C14 Fe2Hf (P6_3/mmc, no. 194), Sc on the Hf site (Sc_Hf), 1 in 12
functional: r²SCAN
remark: doubtful: it includes the strain energy of another functional's geometry
energy of substitution: 0.2 eV

In2O6SiZn (R-3, no. 148), Sn on the Si site (Sn_Si), 1 in 4
functional: HSE06
remark: doubtful: it includes the strain energy of another functional's geometry
energy of substitution: 3.8 eV

Ni-Ga-Al compound Ni3Ga2Al (P-3m1, no. 164), Si on the Ga site (Si_Ga), 1 in 12
functional: r2SCAN-L
remark: doubtful: it includes the strain energy of another functional's geometry
energy of substitution: 0.0 eV

PtTe (platinum telluride) (R-3m, no. 166), Nb on the Pt site (Nb_Pt), 1 in 14
functional: optB88-vdW
remark: doubtful: it includes the strain energy of another functional's geometry
energy of substitution: -0.4 eV

gray As (R-3m), Sn substituting for As, 1 in 54
functional: HSE06+D3(BJ)
remark: doubtful: it includes the strain energy of another functional's geometry
energy of substitution: -0.3 eV

Au5Ag (P-6m2), Pt substituting for Ag, 1 in 4
functional: PBEsol
energy of substitution: 0.2 eV

AsS2SiY4 (P2/m, no. 10), Sn on the Si site (Sn_Si), 1 in 4
functional: LDA
remark: doubtful: it includes the strain energy of another functional's geometry
energy of substitution: 0.6 eV

In3Ga4P4As3 (R3m), Sb substituting for P (next to 4 In), 1 in 12
functional: r²SCAN
energy of substitution: 0.9 eV

Mg-Ag-Cu compound Mg4Ag2Cu (R-3m, no. 166), Sn on the Mg site (Sn_Mg) (11-fold site), 1 in 16
functional: SevenNet-l3i5 (machine-learned potential)
energy of substitution: -0.2 eV

sphalerite zinc telluride, Hf on the Zn site (Hf_Zn), 1 in 16
functional: r2SCAN+rVV10
energy of substitution: 1.9 eV

Co3Si (cobalt silicide) (P6_3/mmc, no. 194), Re on the Co site (Re_Co), 1 in 18
functional: LDA
remark: doubtful: it includes the strain energy of another functional's geometry
energy of substitution: 0.8 eV

ordered Hg0.625Zn0.375Te (P1, no. 1), Al on the Zn site (Al_Zn) (site 2 of 3), 1 in 6
functional: LDA
remark: doubtful: it includes the strain energy of another functional's geometry
energy of substitution: 0.5 eV

Mg-Sc-Ru-Al compound MgSc2Ru4Al (P4/mmm, no. 123), Si on the Al site (Si_Al), 1 in 4
functional: HSE06
energy of substitution: -0.6 eV

Hf2ZrNbS8 (hafnium zirconium niobium sulfide) (P3m1, no. 156), Br on the S site (Br_S) (site 1 of 8), 1 in 32
functional: LDA
remark: doubtful: it includes the strain energy of another functional's geometry
energy of substitution: 0.0 eV

Ba2WInO6 (Fm-3m), Cs substituting for Ba, 1 in 8
functional: PET-MAD-S 1.6 (machine-learned potential)
energy of substitution: 1.3 eV

MoN (molybdenum mononitride) (P6_3/mmc, no. 194), Ag on the Mo site (Ag_Mo) (site 2 of 2), 1 in 16
functional: r²SCAN
energy of substitution: 4.2 eV

chalcopyrite cadmium tin phosphide, Re on the Cd site (Re_Cd), 1 in 10
functional: BEEF-vdW
remark: doubtful
energy of substitution: 1.6 eV

ordered Rb2K0.5Na0.5Sb (P-6m2, no. 187), Sn on the Sb site (Sn_Sb) (next to 3 K and 8 Rb), 1 in 8
functional: MS0
remark: doubtful: it includes the strain energy of another functional's geometry
energy of substitution: 1.8 eV

ordered Hf0.5Ti0.5Ga (P4/mmm, no. 123), W on the Hf site (W_Hf), 1 in 8
functional: SCAN+rVV10
remark: doubtful: it includes the strain energy of another functional's geometry
energy of substitution: 1.2 eV

Y2NiGe6 (Pm), Hf substituting for Y (10-fold site), 1 in 8
functional: vdW-DF3-opt2
remark: doubtful: it includes the strain energy of another functional's geometry
energy of substitution: 1.0 eV

D019 Ti3In (P63/mmc), Mo substituting for Ti, 1 in 18
functional: PET-OMat-S (machine-learned potential)
energy of substitution: 0.2 eV

ordered Ta0.375Nb0.625P (Amm2, no. 38), Mo on the Nb site (Mo_Nb) (site 3 of 4), 1 in 10
functional: vdW-DF
remark: doubtful: it includes the strain energy of another functional's geometry
energy of substitution: 0.8 eV

Sr3Au2Rh2Ge4 (C2/m), Ag substituting for Rh, 1 in 6
functional: r²SCAN
energy of substitution: 1.8 eV

Sc3MnS6 (R3), Ti substituting for Sc (site 1 of 3), 1 in 9
functional: r²SCAN
energy of substitution: 0.9 eV